DFT results

1. AlO3Y (space group Imma), -3% uniaxial deformation along [100]: r2SCAN+D3(BJ) strain-induced change in total energy 11.03 meV per atom, uniaxial stress σ (positive in tension) -11.97 GPa